formula & symmetry & functional & mean E_vac for a set of vacancies [eV] \\
\hline
ordered HfGe0.125Si0.875 & Pm & r²SCAN & 2.05 \\